{"compound": "few-layer WS₂ (5 layers, stacking order AbA-BcB-AbA-CaC-AcA)", "system": "site letters run upward through the stack, cations lowercase and anions uppercase", "method": "HSE06-D3(BJ) on r2SCAN+rVV10 geometries", "remark": "not checked against measurements", "potential step ΔV (upper minus lower vacuum) [mV]": 50.8, "out-of-plane 2D polarization (positive upward) [pC/m]": 0.450}
{"compound": "OH(a) → H(a) + O(a) dissociation step on the Al/Sc-terminated Al₃Sc(111) facet", "method": "RPBE//rev-vdW-DF2", "remark": "not checked against measurements", "ΔE_rxn (species adsorbed separately) [eV]": -1.02}
{"compound": "clean RuAl(110) slab", "system": "Co atom (in C2CoNO3; bonded to 2 C and N, and to 2 Al of the surface) of reacted Co(CO)3(NO) (split into C2CoNO3 (on Al and Ru) and CO (on Ru)), coverage 1.00 × 10¹⁴ cm⁻²", "method": "r2SCAN+rVV10", "remark": "other products may be lower", "shortest Co–C bond length [Å]": 1.76, "longest Co–C bond length [Å]": 1.92, "r(Co-N) [Å]": 1.80, "distance from Co to the nearest surface Al atom [Å]": 2.41, "Co-Al bond length to surface (max) [Å]": 2.52, "height above the topmost non-hydrogen atom of the adsorbate-free surface [Å]": 1.8}
{"compound": "amorphous In-Ga-Zn-O (In:Ga:Zn = 1:1:2)", "system": "Ga atom (neighbours O at 1.78, 1.83, 1.86 and 1.90 Å; nearest metal Ga at 2.78 Å; 2.56 Å from the defect) at interstitial H (charge 0; as H on metal; nearest metals Zn at 1.7 Å, Zn at 2.0 Å, Ga at 2.6 Å, Ga at 3.3 Å and In at 3.3 Å)", "method": "r2SCAN meta-GGA", "remark": "a learned potential made the glass; the structure isn't a minimum in HSE06; this form is never the stable one in HSE06", "local s spin magnetization inside the PAW sphere [electrons]": -0.002, "α minus β p-electron population in the atom's PAW sphere [electrons]": -0.004, "on-site d spin population (PAW sphere) [electrons]": 0.000}
{"compound": "beta-gallia", "space_group": "C2/m", "system": "F_O center, O site, CN = 3, incl. 2 Ga_oct, q = +1, N_def = 1×10^20 cm^-3, free-carrier scattering omitted", "method": "PBEsol (partly with r2SCAN force constants) + T-matrix and Boltzmann transport", "remark": "the same calculation in r2SCAN missed its lab check on dopants that give free carriers; the defect's scattering is probably a little low", "average phonon-defect scattering rate at 1.5 THz due to force-constant changes only [ns⁻¹]": 0.62, "average phonon-defect scattering rate at 2 THz due to force-constant changes only [ns⁻¹]": 2.7, "average phonon-defect scattering rate at 3 THz due to force-constant changes only [ns⁻¹]": 18, "average phonon-defect scattering rate at 4 THz due to force-constant changes only [ns⁻¹]": 28, "average phonon-defect scattering rate at 6 THz due to force-constant changes only [ns⁻¹]": 43}
{"compound": "cubic Y2O3", "space_group": "Ia-3", "system": "Sn on Y's site, on the 8a site with 6 O neighbours at a mean 2.28 Å", "method": "r2SCAN meta-GGA", "net atomic charge of Sn from Bader analysis, defect charge state +1 [e]": 2.52, "net atomic charge of Sn from Bader analysis, defect charge state -1 [e]": 1.39, "net atomic charge of Sn from Bader analysis, defect charge state -2 [e]": 0.81, "net atomic charge of Sn from Bader analysis, defect charge state -3 [e]": 0.27}
{"compound": "Pb2ZrTiO6", "space_group": "R3m", "system": "interstitial Al", "method": "r2SCAN meta-GGA", "d_min(Al–O), q = +3 [Å]": 1.82, "d_min(Al–O), q = +1 [Å]": 1.84}
{"compound": "reaction HCS(g) + e⁻ → CH⁺(g) + S⁻(g) + e⁻", "method": "r2SCAN-D4//ωB97X-D3(BJ)", "remark": "not checked against measurements", "thermodynamic energy threshold E_thr at 0 K [eV]": 15.11}
{"compound": "fcc Al(100) with an O coverage of 7.8 atoms/nm², randomly deposited and annealed", "system": "arithmetic mean, n = 2 samples, simulation cell 128 Å² in area", "method": "r2SCAN meta-GGA", "mean Al-O bond length between added atoms and substrate [Å]": 1.85}
{"compound": "hydroxylated monoclinic HfO₂(001) surface (7.6 bridging OH/nm²)", "system": "C atom (in C9H24HfN3; bonded to 3 H and N; one of 3 alike) of the adsorbed product of the step O-H* + Hf(NEtMe)4 → O-Hf(NEtMe)3* + HNEtMe, coverage 0.95 × 10¹⁴ cm⁻²", "method": "HSE06 ΔSCF on r2SCAN+rVV10 geometries", "remark": "its lab check passed, but had no case like this; the product may have lower forms", "C 1s BE (vs. E_vac of the adsorbate-free surface, one-point calibration to experiment) [eV]": 290.16}
{"compound": "the reaction SiHOH* → OH* + SiH* on Mo/Si-terminated tetragonal MoSi2(110)", "method": "rev-vdW-DF2", "remark": "this method missed its lab check", "activation energy from the adsorbed reactant [eV]": 0.98}
{"compound": "AlMe2Cl adsorbed on GaN(0001), with three Cl for every four top Ga atoms", "system": "intact molecule, surface coverage 0.95 nm^-2", "method": "HSE06-D3//r2SCAN+rVV10", "remark": "not checked against measurements; the slab has an unscreened polarization field; at best metastable, as a reacted form is lower in r2SCAN+rVV10; a bond of the surface opens", "E_ads (vs. ½ [AlMe2Cl]2) [eV]": -0.18}
{"compound": "the aqueous cleavage of the Si-Si bond of Si(OH)3-SiH3 (a cluster model of silicon) by NH2O⁻", "system": "3 further explicit waters, etchant at 1 mol/L, associative path", "method": "r2SCAN-D4/SMD//B3LYP-D4", "remark": "this method missed its lab check", "Gibbs free energy of association of the separated reactants into the reactant complex at 25 °C [kJ mol⁻¹]": -35.6, "Gibbs free energy of the first transition state (Si-O bond formation) relative to the separated reactants at 25 °C [kJ mol⁻¹]": 5.9, "ΔG of the first intermediate (adduct) vs. separated reactants at 25 °C [kJ mol⁻¹]": -2.6, "relative Gibbs energy of TS2 (Si-Si cleavage, 25 °C, separated reactants = 0) [kJ mol⁻¹]": 19.2, "ΔG(IM2) relative to isolated reactants (bond cleaved, new group on central atom, T = 25 °C) [kJ mol⁻¹]": -17.7, "Gibbs free energy of TS3 (H transfer) relative to the separated reactants at 25 °C [kJ mol⁻¹]": -25.5}
{"compound": "the reaction SiF2I* → SiF2* + I* on Ru/Si-terminated CsCl-type RuSi(110)", "method": "harmonic transition-state theory on r2SCAN+rVV10//rev-vdW-DF2", "remark": "the same calculation in rev-vdW-DF2 missed its lab check on barriers", "log10 of the forward rate constant in s⁻¹ at 200 °C": 10.0, "log10 of the forward rate constant in s⁻¹ at 300 °C": 10.5, "log10 of the forward rate constant in s⁻¹ at 400 °C": 10.8, "log10 kb (s⁻¹ per site, unit coverages) at 300 °C": 9.4}
{"compound": "TaN", "space_group": "P-6m2", "system": "randomly placed Ta vacancies, 5.9 per 100 lattice sites, or 12% of the Ta sites", "method": "r2SCAN on PBEsol geometries", "DOS at EF [states/(eV atom)]": 0.17}
{"compound": "cubic dysprosium(III) oxide", "space_group": "Ia3̄", "system": "Taᵢ center", "method": "r2SCAN with HSE06 band edges", "remark": "a lower state may be missing; spin-orbit coupling matters here, and is left out; less sure for a partly filled d or f shell; an unsure finite-size correction; the host's gap may be too narrow", "(5+/4+) thermodynamic transition level above the valence band edge [eV]": 2.77, "(5+/4+) thermodynamic transition level below the conduction band edge [eV]": 2.68}